Simulation summary

Task: estimate the HSE06+D3(BJ) result for V2ReS4Se2 [No. 156].
Answer: electronic density of states near the Fermi level (within about 0.2 eV) 0.124 states/eV per atom, electron spin polarization in an energy window around EF 96.55 % and highest spin moment of any atom 1.252 μB

Task: estimate the r2SCAN result for Nb3Co [P4/mmm].
Answer: electronic density of states near the Fermi level (within about 0.2 eV) 0.708 states/eV per atom, mean carrier speed at the Fermi energy 4.973 10⁵ m/s, electron spin polarization in an energy window around EF 24.05 % and highest spin moment of any atom 1.569 μB

Task: estimate the r2SCAN result for the Pd-Ni-In compound Pd2NiIn [No. 123].
Answer: electronic density of states near the Fermi level (within about 0.2 eV) 0.700 states/eV per atom, mean carrier speed at the Fermi energy 3.365 10⁵ m/s, electron spin polarization in an energy window around EF -68.38 %, G_VRH 57.47 GPa, Hill-averaged Young's modulus 154.1 GPa and single-crystal elastic constant C11 210.4 GPa

Task: estimate the HSE06 result for the Y-Co-Hg compound Y5CoHg4 [No. 123] (at a pressure of 2 GPa).
Answer: electronic density of states near the Fermi level (within about 0.2 eV) 0.501 states/eV per atom, electron spin polarization in an energy window around EF 0.74 % and highest spin moment of any atom 1.797 μB

Task: estimate the PBEsol result for the Ba-Pd-Au-Ga compound BaPdAuGa [No. 160].
Answer: electronic density of states near the Fermi level (within about 0.2 eV) 0.532 states/eV per atom, mean carrier speed at the Fermi energy 5.808 10⁵ m/s, G_VRH 21.97 GPa, Hill-averaged Young's modulus 58.78 GPa, single-crystal elastic constant C11 108.8 GPa and single-crystal elastic constant C12 55.39 GPa

Task: estimate the HISS result for the Fe-Co-Pd-Ni compound Fe5CoPd2Ni2 [No. 123].
Answer: electronic density of states near the Fermi level (within about 0.2 eV) 0.342 states/eV per atom, electron spin polarization in an energy window around EF -45.51 % and highest spin moment of any atom 3.442 μB

Task: estimate the SCAN result for the Sr-Au-In compound Sr2Au6In [No. 225] (at a pressure of 1 GPa) (remark: doubtful).
Answer: electronic density of states near the Fermi level (within about 0.2 eV) 0.219 states/eV per atom

Q: What does mTASK give for hexagonal TaSi2 ([11-20] axis strained uniaxially by +1%)?
A: The electronic density of states near the Fermi level (within about 0.2 eV) is 0.298 states/eV per atom.